Simulation summary

We ran HSE06 hybrid DFT on Mg on Ga's site with added H near the interface of Al2O3 on GaN(0001) (6.2 Å into the GaN from interface 1, the Ga face, (0001), of GaN against Al2O3) (remark: one site in one model; shallow levels aren't counted) and found that its stable charge across the gap of GaN is 0.00 e.